Calculated properties

Calculations on La3SbO7 in Cmcm with HSE06 yield a computed least direct gap of 5.05 eV, a density of 6.56 g/cm³ and an energy above competing phases of -60 meV/atom.

Calculations on Rb2ZnSiO4 in I-4, tetragonal with HSE06 yield a computed least direct gap of 5.63 eV and a computed band gap with spin-orbit coupling of 5.49 eV.

Calculations on alamosite (PbSiO3) with HSE06 yield a computed least direct gap of 4.20 eV and a computed band gap with spin-orbit coupling of 3.99 eV.

Calculations on MgAl2O4 in R3m with HSE06 yield a computed least direct gap of 6.63 eV.